DFT results

Formula, Space group, Theory, Unit cell dimension a [Å], c lattice constant [Å], ρ_calc [g/cm^3], Mean nearest-neighbor separation [Å]
PdNi2Al, "P4/mmm, tetragonal", r²SCAN, 3.621, 3.723, 8.530, 2.561